Relaxed structures from a DFT study of Sb on As's site at the Ga core of the perfect 60° dislocation in GaAs (F-43m)

They can include metastable forms and reference structures, such as a clean host or a free molecule. Learned potentials proposed many of the starting structures, and made any amorphous part.

The defect in the dipole's cell (As287Ga288Sb), relaxed in r2SCAN:
576
Lattice="18.9511 -19.7375 -0.8986 22.6495 19.7375 0.508 0 0 16.0337" pbc="T T T"
As 24.776 -0.435 -0.215
As 23.005 -3.714 0.013
Ga 18.332 -2.882 0
Ga 25.306 -2.866 0.013
Ga 23.175 -6.175 0.141
As 16.097 -3.755 0.087
Sb 30.338 -3.408 0.142
As 20.648 -16.858 0.211
Ga 23.028 -16.026 0.208
As 23.186 -13.561 0.238
As 25.597 -10.287 0.232
Ga 20.925 -9.453 0.224
As 20.869 -6.994 0.164
As 27.938 -6.95 0.205
Ga 16.266 -6.195 0.225
Ga 16.133 -16.024 0.267
As 16.276 -13.574 0.328
Ga 25.55 -12.774 0.254
Ga 18.582 -12.737 0.267
As 18.621 -10.283 0.268
Ga 27.94 -9.459 0.271
Ga 30.296 -6.102 0.266
Ga 14.067 -9.478 0.388
As 14.01 -7.057 0.393
Ga 11.644 -3.019 0.419
As 11.139 -0.644 0.387
As 11.782 -10.283 0.514
Ga 32.968 -2.73 0.493
Ga 9.473 -6.367 0.626
As 33.472 -0.284 0.599
Ga 29.935 0.975 0.586
As 7.16 -7.044 0.732
As 9.47 -3.985 0.748
As 40.442 -0.438 0.664
Ga 35.939 0.476 0.67
As 36.463 2.89 0.834
Ga 5.172 -2.854 0.879
Ga 32.126 3.967 0.943
Ga 1.211 0.445 1.05
Ga 34.439 7.05 0.955
As 5.714 -0.439 1.075
Ga 8.139 0.33 1.07
As 8.824 2.742 1.14
As 32.129 6.359 1.06
Ga 29.809 10.287 1.175
As 29.866 3.258 1.289
Ga 11.358 3.446 1.268
As 11.314 5.997 1.252
Ga 13.651 6.914 1.329
Ga 27.541 7.11 1.286
As 13.656 9.433 1.275
As 27.511 9.523 1.285
Ga 16 10.259 1.349
As 16.068 12.749 1.348
Ga 25.329 13.594 1.348
Ga 25.447 3.742 1.418
As 18.404 6.148 1.414
As 25.305 6.191 1.37
Ga 20.709 6.98 1.413
As 20.667 9.442 1.382
Ga 22.971 10.281 1.361
As 23.026 12.739 1.384
Ga 18.427 13.552 1.397
As 25.504 16.045 1.422
As 14.445 -0.547 1.544
As 16.252 2.83 1.469
As 23.209 2.864 1.525
Ga 18.554 3.682 1.501
As 18.629 16.018 1.454
Ga 21.003 16.862 1.465
Ga 16.674 0.382 1.673
As 21.356 -0.441 1.761
As 28.319 -0.294 1.842
Ga 23.608 0.425 1.76
As 19.514 -3.718 2.026
Ga 21.788 -2.882 1.988
As 26.572 -3.649 2.078
Ga 14.93 -2.931 2.073
Ga 19.542 -16.018 2.223
Ga 22.04 -12.733 2.243
As 22.09 -10.268 2.231
Ga 24.421 -9.453 2.226
As 17.418 -7.013 2.23
As 24.386 -6.976 2.162
Ga 19.696 -6.171 2.161
Ga 26.714 -6.133 2.187
Ga 28.873 -2.704 2.183
As 17.202 -16.878 2.258
As 19.709 -13.561 2.264
Ga 15.184 -12.722 2.348
As 29.115 -10.328 2.295
Ga 17.483 -9.457 2.278
As 31.478 -6.92 2.316
As 15.197 -10.29 2.378
Ga 12.868 -6.265 2.415
Ga 33.854 -6.139 2.443
As 12.748 -3.853 2.402
Ga 10.636 -9.519 2.544
As 34.045 -3.646 2.506
As 10.611 -7.122 2.602
Ga 36.47 -2.869 2.571
As 36.972 -0.43 2.669
Ga 39.364 0.427 2.669
Ga 33.029 0.803 2.706
Ga 6.072 -6.204 2.761
Ga 8.461 -3.094 2.794
As 6.159 -3.774 2.858
Ga 35.474 3.814 2.862
As 35.536 6.231 2.946
As 2.28 -0.414 3.046
As 33.139 3.166 2.978
As 9.051 -0.728 3.096
Ga 4.658 0.437 3.078
As 5.208 2.864 3.108
Ga 7.656 3.618 3.14
Ga 30.983 7.112 3.096
As 7.759 6.108 3.164
Ga 10.139 6.883 3.236
As 30.963 9.516 3.153
As 12.668 2.701 3.311
Ga 28.722 3.95 3.297
As 28.694 6.351 3.279
Ga 12.491 10.295 3.267
Ga 26.384 10.323 3.304
As 26.421 12.755 3.34
Ga 13.146 0.231 3.426
Ga 14.988 3.63 3.429
As 14.878 6.115 3.358
As 21.877 6.161 3.426
Ga 17.205 6.959 3.404
Ga 24.155 7.007 3.378
As 17.179 9.437 3.363
As 24.108 9.458 3.359
Ga 19.507 10.258 3.385
As 19.573 12.725 3.398
Ga 21.902 13.563 3.398
Ga 24.437 16.892 3.442
As 19.764 2.856 3.532
As 26.567 2.949 3.463
Ga 22.037 3.705 3.51
As 22.103 16.021 3.459
As 17.894 -0.448 3.726
Ga 20.152 0.408 3.723
Ga 27.061 0.553 3.739
As 24.842 -0.412 3.793
As 23.002 -3.704 4.027
Ga 18.332 -2.882 4.009
Ga 25.3 -2.856 4.033
Ga 23.179 -6.167 4.15
As 16.097 -3.756 4.096
As 20.648 -16.856 4.218
Ga 23.03 -16.023 4.216
As 23.189 -13.557 4.246
As 25.604 -10.276 4.24
Ga 20.926 -9.45 4.233
As 20.873 -6.99 4.173
As 27.95 -6.926 4.215
Ga 16.265 -6.195 4.234
As 30.309 -3.445 4.205
Ga 16.127 -16.028 4.275
As 16.274 -13.576 4.338
Ga 25.554 -12.767 4.261
Ga 18.58 -12.737 4.276
As 18.622 -10.283 4.277
Ga 27.951 -9.446 4.279
Ga 30.29 -6.004 4.276
Ga 14.066 -9.478 4.399
As 14.009 -7.058 4.402
Ga 11.644 -3.02 4.427
As 11.14 -0.645 4.396
As 11.781 -10.284 4.526
Ga 32.843 -2.775 4.474
Ga 9.472 -6.369 4.634
As 7.16 -7.049 4.74
As 40.437 -0.436 4.662
As 33.479 -0.338 4.738
Ga 35.946 0.458 4.696
As 9.469 -3.987 4.756
As 36.455 2.881 4.848
Ga 5.174 -2.854 4.888
Ga 34.441 7.049 4.98
As 5.718 -0.44 5.081
Ga 8.142 0.33 5.078
Ga 1.209 0.447 5.052
As 8.825 2.742 5.149
Ga 32.111 3.983 5.079
As 32.126 6.368 5.079
As 29.887 3.127 5.238
Ga 29.811 10.281 5.182
Ga 11.359 3.445 5.277
As 11.315 5.996 5.261
Ga 13.653 6.91 5.341
Ga 27.546 7.104 5.297
As 13.66 9.428 5.29
As 27.512 9.518 5.295
As 18.403 6.147 5.423
As 25.303 6.202 5.388
Ga 20.707 6.98 5.424
As 20.667 9.441 5.391
Ga 16.001 10.262 5.358
Ga 22.97 10.28 5.37
As 23.027 12.737 5.393
As 16.064 12.753 5.356
Ga 18.425 13.55 5.402
Ga 25.329 13.595 5.36
As 25.506 16.045 5.432
As 16.251 2.83 5.477
As 23.199 2.864 5.537
Ga 18.552 3.682 5.509
Ga 25.427 3.759 5.462
As 18.637 16.016 5.463
Ga 21.008 16.863 5.474
As 14.441 -0.547 5.553
Ga 16.669 0.382 5.681
Ga 23.62 0.425 5.749
As 21.363 -0.438 5.765
As 28.269 -0.358 5.792
As 19.512 -3.717 6.036
Ga 21.784 -2.879 6
As 26.598 -3.654 6.072
Ga 14.928 -2.932 6.081
Ga 28.946 -2.773 6.144
Ga 30.249 0.907 6.111
Ga 19.54 -16.018 6.23
As 22.092 -10.267 6.239
Ga 24.422 -9.452 6.234
As 17.418 -7.014 6.238
As 24.386 -6.976 6.17
Ga 19.696 -6.171 6.169
Ga 26.712 -6.134 6.195
As 17.2 -16.879 6.266
As 19.709 -13.561 6.272
Ga 22.04 -12.732 6.251
As 29.117 -10.322 6.303
Ga 17.482 -9.458 6.287
As 31.473 -6.895 6.31
Ga 15.18 -12.725 6.359
As 15.197 -10.293 6.388
Ga 12.867 -6.266 6.425
As 12.746 -3.854 6.411
Ga 33.85 -6.13 6.451
As 34.008 -3.64 6.49
Ga 10.634 -9.52 6.556
As 10.61 -7.122 6.612
Ga 36.451 -2.871 6.562
As 36.985 -0.439 6.682
Ga 39.371 0.425 6.674
Ga 6.072 -6.207 6.769
Ga 8.461 -3.095 6.803
Ga 32.558 0.75 6.801
As 6.159 -3.775 6.867
Ga 35.467 3.798 6.885
As 2.287 -0.412 7.046
As 33.178 3.092 7.019
As 35.537 6.217 6.96
As 9.049 -0.729 7.106
Ga 4.662 0.439 7.081
As 5.21 2.866 7.115
Ga 7.657 3.62 7.147
Ga 30.987 7.117 7.118
As 7.76 6.112 7.171
Ga 10.14 6.886 7.243
As 30.96 9.518 7.166
As 12.667 2.701 7.32
Ga 28.757 3.914 7.265
As 28.707 6.321 7.275
Ga 12.487 10.31 7.266
Ga 26.387 10.316 7.315
Ga 13.144 0.23 7.435
Ga 14.988 3.628 7.439
As 14.878 6.113 7.369
As 21.877 6.16 7.436
Ga 17.205 6.958 7.412
Ga 24.152 7.015 7.393
As 17.18 9.435 7.37
As 24.107 9.463 7.371
Ga 19.507 10.258 7.393
As 19.573 12.724 7.404
As 26.421 12.75 7.35
Ga 21.901 13.562 7.404
Ga 24.44 16.895 7.449
As 19.76 2.856 7.541
As 26.592 2.918 7.462
Ga 22.032 3.704 7.524
As 22.108 16.02 7.465
As 17.893 -0.449 7.731
Ga 20.151 0.409 7.725
Ga 27.045 0.499 7.748
As 24.822 -0.431 7.798
As 23.009 -3.708 8.029
Ga 18.327 -2.882 8.016
Ga 25.316 -2.868 8.033
As 16.093 -3.757 8.104
As 20.652 -16.855 8.224
Ga 23.031 -16.022 8.222
As 25.606 -10.274 8.248
Ga 20.926 -9.452 8.241
As 20.871 -6.992 8.181
As 27.956 -6.921 8.222
Ga 16.264 -6.196 8.242
Ga 23.177 -6.17 8.159
As 30.339 -3.442 8.196
Ga 16.126 -16.033 8.288
As 16.275 -13.58 8.347
As 23.191 -13.556 8.253
Ga 25.556 -12.765 8.269
Ga 18.579 -12.738 8.285
As 18.622 -10.284 8.286
Ga 27.953 -9.441 8.287
Ga 30.3 -5.998 8.285
Ga 14.064 -9.481 8.408
As 14.008 -7.06 8.411
Ga 11.643 -3.021 8.436
As 11.138 -0.646 8.405
As 11.78 -10.29 8.535
Ga 32.879 -2.748 8.494
Ga 9.471 -6.37 8.644
As 7.158 -7.049 8.749
As 40.461 -0.44 8.656
As 33.532 -0.329 8.717
Ga 35.937 0.445 8.698
As 9.469 -3.988 8.765
Ga 5.173 -2.853 8.895
As 36.463 2.869 8.863
Ga 34.436 7.043 8.989
As 5.713 -0.438 9.091
Ga 8.138 0.331 9.087
Ga 1.222 0.447 9.053
Ga 32.124 3.964 9.061
As 32.124 6.354 9.096
As 8.824 2.743 9.157
As 29.894 3.103 9.249
Ga 29.807 10.281 9.193
Ga 11.358 3.446 9.285
As 11.314 5.997 9.269
Ga 13.651 6.915 9.346
Ga 27.557 7.072 9.301
As 13.656 9.436 9.291
As 27.516 9.495 9.299
As 18.402 6.148 9.432
As 25.307 6.189 9.389
Ga 20.707 6.98 9.433
As 20.666 9.442 9.4
Ga 16.001 10.26 9.361
Ga 22.968 10.283 9.381
As 16.066 12.747 9.356
As 23.025 12.74 9.402
Ga 18.425 13.549 9.407
Ga 25.327 13.6 9.365
As 25.506 16.049 9.439
As 16.251 2.828 9.486
As 23.208 2.861 9.54
Ga 18.552 3.682 9.52
Ga 25.445 3.745 9.462
As 18.63 16.014 9.457
Ga 21.006 16.862 9.474
As 14.442 -0.548 9.561
Ga 16.671 0.38 9.689
As 21.352 -0.442 9.767
As 28.282 -0.359 9.793
Ga 23.606 0.419 9.755
As 19.509 -3.72 10.04
Ga 21.781 -2.883 9.999
As 26.598 -3.656 10.079
Ga 14.928 -2.932 10.091
Ga 28.947 -2.774 10.116
Ga 30.291 0.873 10.119
Ga 19.547 -16.017 10.237
As 22.092 -10.268 10.247
Ga 24.422 -9.453 10.242
As 17.416 -7.016 10.246
As 24.386 -6.978 10.178
Ga 19.693 -6.173 10.177
Ga 26.712 -6.135 10.201
As 17.215 -16.878 10.272
As 19.713 -13.561 10.28
Ga 22.042 -12.732 10.258
As 29.117 -10.323 10.311
Ga 17.48 -9.461 10.295
As 31.475 -6.897 10.319
Ga 15.176 -12.73 10.366
As 15.195 -10.296 10.395
Ga 12.867 -6.266 10.433
As 12.746 -3.854 10.42
Ga 33.856 -6.144 10.454
As 34.035 -3.666 10.488
Ga 10.632 -9.522 10.563
As 10.61 -7.124 10.62
Ga 36.472 -2.873 10.57
As 37.052 -0.449 10.651
Ga 39.407 0.423 10.666
Ga 6.071 -6.204 10.776
Ga 8.46 -3.093 10.811
Ga 32.613 0.704 10.777
As 6.158 -3.773 10.875
Ga 35.451 3.787 10.888
As 33.164 3.073 11.024
As 35.535 6.209 10.968
As 9.049 -0.727 11.114
As 2.276 -0.409 11.062
Ga 4.654 0.439 11.093
As 5.207 2.866 11.124
Ga 30.982 7.114 11.124
Ga 7.655 3.619 11.155
As 7.76 6.111 11.18
As 30.958 9.516 11.174
As 12.667 2.701 11.328
Ga 28.781 3.878 11.308
As 28.712 6.295 11.285
Ga 10.139 6.886 11.252
Ga 12.487 10.31 11.274
Ga 26.384 10.32 11.308
Ga 13.145 0.231 11.443
Ga 14.988 3.628 11.445
As 14.879 6.113 11.373
As 21.878 6.159 11.442
Ga 17.204 6.961 11.421
Ga 24.157 7.005 11.398
As 17.178 9.439 11.379
As 24.108 9.456 11.376
Ga 19.506 10.261 11.402
As 19.571 12.727 11.413
As 26.42 12.753 11.351
Ga 21.899 13.566 11.414
As 19.766 2.856 11.549
As 26.595 2.914 11.465
Ga 22.042 3.702 11.53
As 22.103 16.025 11.472
Ga 24.436 16.897 11.457
As 17.893 -0.449 11.74
Ga 20.152 0.408 11.733
Ga 27.024 0.494 11.732
As 24.804 -0.434 11.793
As 22.993 -3.714 12.03
Ga 18.331 -2.883 12.025
Ga 25.291 -2.873 12.029
As 16.096 -3.757 12.112
As 20.65 -16.856 12.236
Ga 23.03 -16.024 12.233
Ga 20.924 -9.454 12.248
As 20.868 -6.995 12.189
As 27.955 -6.925 12.228
Ga 23.173 -6.176 12.165
As 30.339 -3.437 12.165
Ga 16.133 -16.031 12.29
As 23.19 -13.558 12.262
Ga 25.555 -12.767 12.278
Ga 18.581 -12.738 12.292
As 18.621 -10.285 12.293
As 25.605 -10.277 12.257
Ga 27.952 -9.445 12.296
Ga 16.264 -6.196 12.25
Ga 30.296 -5.994 12.289
As 16.279 -13.579 12.352
Ga 14.063 -9.482 12.414
As 14.008 -7.06 12.419
Ga 11.644 -3.019 12.445
As 11.139 -0.644 12.413
As 11.779 -10.291 12.542
Ga 32.912 -2.772 12.482
As 33.69 -0.398 12.625
Ga 9.471 -6.367 12.651
As 40.44 -0.433 12.684
Ga 36.031 0.432 12.662
As 7.158 -7.045 12.756
As 9.469 -3.985 12.773
Ga 5.171 -2.854 12.904
As 36.479 2.867 12.858
Ga 34.43 7.041 12.991
As 5.712 -0.439 13.099
Ga 8.137 0.33 13.095
Ga 1.209 0.447 13.074
Ga 32.09 3.959 13.051
As 32.118 6.352 13.101
As 8.823 2.742 13.165
Ga 29.807 10.286 13.198
As 29.871 3.099 13.324
Ga 11.357 3.445 13.293
As 11.314 5.996 13.277
Ga 27.545 7.1 13.284
As 13.661 9.426 13.293
As 27.511 9.516 13.295
As 18.403 6.149 13.439
As 25.31 6.182 13.396
Ga 13.653 6.909 13.351
Ga 20.709 6.98 13.44
As 20.666 9.443 13.408
Ga 16.001 10.263 13.374
Ga 22.97 10.283 13.385
As 23.025 12.74 13.409
As 16.064 12.753 13.372
Ga 18.425 13.552 13.419
Ga 25.328 13.596 13.373
As 25.503 16.047 13.447
As 16.252 2.83 13.494
Ga 18.554 3.682 13.526
Ga 25.462 3.731 13.479
As 18.64 16.018 13.47
Ga 21.009 16.867 13.486
As 14.445 -0.546 13.569
As 23.216 2.864 13.55
Ga 16.674 0.382 13.698
As 21.354 -0.442 13.777
As 28.222 -0.344 13.755
Ga 23.607 0.422 13.758
Ga 21.787 -2.883 14.011
Ga 28.856 -2.723 14.001
As 19.513 -3.719 14.051
As 26.557 -3.671 14.068
Ga 14.931 -2.93 14.098
Ga 19.543 -16.019 14.249
As 24.379 -6.986 14.186
Ga 19.695 -6.173 14.185
Ga 26.705 -6.148 14.206
Ga 30.28 0.816 14.156
As 17.206 -16.878 14.284
As 19.709 -13.562 14.289
Ga 22.039 -12.735 14.267
As 22.088 -10.272 14.255
As 29.116 -10.327 14.319
Ga 17.48 -9.46 14.302
Ga 24.418 -9.46 14.25
As 17.417 -7.015 14.254
As 31.484 -6.923 14.313
Ga 15.179 -12.729 14.37
As 15.196 -10.296 14.402
Ga 12.87 -6.262 14.44
As 12.749 -3.851 14.428
Ga 33.857 -6.135 14.475
As 34.051 -3.645 14.511
Ga 32.627 0.671 14.52
Ga 10.637 -9.513 14.568
As 10.613 -7.117 14.627
Ga 36.474 -2.873 14.577
As 36.999 -0.438 14.703
Ga 39.376 0.426 14.705
Ga 6.071 -6.204 14.785
Ga 8.46 -3.094 14.819
As 6.158 -3.774 14.883
Ga 35.453 3.788 14.875
As 33.177 3.033 14.977
As 35.537 6.21 14.968
As 9.05 -0.728 15.122
As 2.278 -0.412 15.072
Ga 4.655 0.438 15.103
As 5.207 2.864 15.134
Ga 30.98 7.131 15.123
Ga 7.655 3.618 15.164
As 7.759 6.109 15.189
As 30.963 9.531 15.18
As 12.668 2.701 15.336
Ga 28.763 4.001 15.292
As 28.685 6.389 15.289
Ga 10.138 6.884 15.26
Ga 12.493 10.294 15.272
Ga 26.386 10.315 15.32
As 14.878 6.115 15.383
As 21.881 6.158 15.45
Ga 17.205 6.96 15.429
Ga 24.159 7.009 15.4
As 17.179 9.438 15.388
As 24.108 9.458 15.383
Ga 19.507 10.26 15.411
As 19.571 12.727 15.423
As 26.421 12.75 15.361
Ga 21.9 13.565 15.422
Ga 13.146 0.231 15.451
As 26.626 2.903 15.482
Ga 14.989 3.63 15.454
Ga 22.039 3.701 15.535
As 22.101 16.024 15.484
Ga 24.436 16.894 15.467
As 19.764 2.856 15.556
Ga 20.157 0.409 15.745
Ga 27.005 0.44 15.749
As 17.897 -0.448 15.75
